Simulation summary

Crystal	Symmetry	Method	Effective donor Bohr radius a_D [angstrom]	Effective static dielectric constant seen by a point charge
Ba2S3	I41md	r2SCAN+rVV10	4.2	12.7